Simulation summary

At the PBEsol+SOC level, Li3ScBi2 (P-3m1) shows a density of states within about 0.2 eV of the Fermi energy of 0.221 states/eV per atom.

At the DFT (r2SCAN) level, Cs2NaSbF6 (Fm-3m, No. 225) shows a median optical excitation energy of 11.80 eV.